Calculated properties

With RPBE, we obtain for SnSiC2 in P3m1 (remark: doubtful: it includes the strain energy of another functional's geometry) an E_form of 0.46 eV per atom.